Relaxed structures from a DFT study of a 6-layer stack of WSe2 in AbA CaC AbA BcB CaC AbA stacking; sites lettered from the bottom, anions in capitals

They can include metastable forms, forms that only their symmetry keeps from distorting, and reference structures, such as a clean host or a free molecule. Many lattices were held, and may come from another functional.

A free-standing sheet (12 Se and 6 W atoms), relaxed in r2SCAN+rVV10:
18
Lattice="2.8606 -1.6516 0 2.8606 1.6516 0 0 0 51" pbc="T T F"
Se 0 0 7.315
W 1.907 0 8.982
Se 0 0 10.65
Se 3.814 0 13.927
W 0 0 15.595
Se 3.814 0 17.263
Se 0 0 20.531
W 1.907 0 22.198
Se 0 0 23.866
Se 1.907 0 27.134
W 3.814 0 28.801
Se 1.907 0 30.469
Se 3.814 0 33.738
W 0 0 35.405
Se 3.814 0 37.073
Se 0 0 40.351
W 1.907 0 42.018
Se 0 0 43.685

A free-standing sheet (12 Se and 6 W atoms), relaxed in rev-vdW-DF2:
18
Lattice="2.857 -1.6495 0 2.857 1.6495 0 0 0 51" pbc="T T F"
Se 0 0 7.414
W 1.905 0 9.1
Se 0 0 10.788
Se 3.809 0 13.972
W 0 0 15.66
Se 3.809 0 17.348
Se 0 0 20.532
W 1.905 0 22.219
Se 0 0 23.908
Se 1.905 0 27.093
W 3.809 0 28.78
Se 1.905 0 30.469
Se 3.809 0 33.652
W 0 0 35.339
Se 3.809 0 37.029
Se 0 0 40.212
W 1.905 0 41.899
Se 0 0 43.586

A free-standing sheet (12 Se and 6 W atoms), relaxed in optB86b-vdW:
18
Lattice="2.855 -1.6483 0 2.855 1.6483 0 0 0 51" pbc="T T F"
Se 0 0 7.375
W 1.903 0 9.063
Se 0 0 10.751
Se 3.807 0 13.948
W 0 0 15.638
Se 3.807 0 17.327
Se 0 0 20.524
W 1.903 0 22.212
Se 0 0 23.902
Se 1.903 0 27.099
W 3.807 0 28.787
Se 1.903 0 30.477
Se 3.807 0 33.674
W 0 0 35.362
Se 3.807 0 37.052
Se 0 0 40.249
W 1.903 0 41.937
Se 0 0 43.624

A free-standing sheet (12 Se and 6 W atoms), relaxed in LDA:
18
Lattice="2.8167 -1.6262 0 2.8167 1.6262 0 0 0 51" pbc="T T F"
Se 0 0 7.759
W 1.878 0 9.429
Se 0 0 11.102
Se 3.756 0 14.18
W 0 0 15.853
Se 3.756 0 17.526
Se 0 0 20.612
W 1.878 0 22.283
Se 0 0 23.957
Se 1.878 0 27.044
W 3.756 0 28.716
Se 1.878 0 30.39
Se 3.756 0 33.475
W 0 0 35.147
Se 3.756 0 36.821
Se 0 0 39.898
W 1.878 0 41.57
Se 0 0 43.241
